Crystal	Space group	Method	Result	experimental value
reidite-type hafnium silicate	-	HSE06	calculated Eg^dir 6.89 eV; calculated band gap with SOC 6.71 eV	HfSiO4 (amorphous): band gap = 6.0 eV
BeZnO2	Pna21	HSE06	calculated Eg^dir 4.79 eV	-